First-principles data

[r²SCAN] KNaSO4 (P3m1): formation enthalpy = -2.00 eV/atom